Calculated properties

Ba5Ag2Sn (Fmmm), neutral Ag vacancy (site 1 of 2), 32-atom cell, from the pure elements by WC (remark: doubtful: it includes the strain energy of another functional's geometry) => formation energy E_f 1.39 eV
Ni₅Ga₄Al (P4/mmm), (110) facet, film thickness 8.2 Å by HSE12s (remark: doubtful) => mean density of states in a window of roughly ±0.2 eV centred on EF 0.383 states/eV per atom
Ag₃ZnIn₈ (Pm3̄m) by PET-OMat-S (machine-learned potential) => bulk elastic modulus 39 GPa
Sn3Si8C3 (Cm) by HISS => mean density of states in a window of roughly ±0.4 eV centred on EF 0.127 states/eV per atom
Mn₂Au₃Al (P4mm), Ag atom occupying an Au lattice site (AgAu) (next to 4 Al, 1 Au and 5 Mn), 1 out of 12 by HSE06 hybrid DFT (remark: doubtful: it includes the strain energy of another functional's geometry) => energy of substitution 0.77 eV
LiIrBi₂O₆ (R3), Ge atom occupying a Bi lattice site (GeBi) (site 2 of 2), 1 out of 6 by rMS-RPBEl (remark: doubtful: it includes the strain energy of another functional's geometry) => energy of substitution -0.16 eV
MoBr2Cl2 (C2/m) by vdW-DF => ΔEf -1.05 eV per atom
Fe₃Ga₂ (R3̄m), (112̄0) facet, film thickness 4.0 Å by r2SCAN meta-GGA => workfunction 4.48 eV
CoPd₂Al₃ (P4/mmm), (110) facet, film thickness 4.1 Å by PBEsol+DMFT => long-time d-shell moment in the paramagnet (maximum over sites) 0.831 μB, max. instantaneous d moment 1.494 μB, mass enhancement factor 2.132
Ru₃RhPt₂ (P3m1), (112̄0) facet, film thickness 5.4 Å by r2SCAN+D3(BJ) => workfunction 4.84 eV
Co₅PdNi₆ (Cmmm) by DFT (PBEsol) (remark: without LO-TO splitting) => maximum zone-center phonon frequency (no LO-TO splitting) 286 cm^-1
Th2S2SeH2, Ce substituting for Th in a sheet, 25% Ce by HISS (remark: doubtful) => ionization energy 8.31 eV